DFT results

As diffusion along the Σ11 symmetric tilt grain boundary of fcc Ir with boundary plane (113) and tilt axis [1-10]; PBEsol (remark: the same calculation in r2SCAN missed its lab check); migration barrier of the pair of substitutional As and a vacancy on Ir sites (along [1-10]): 1.85 eV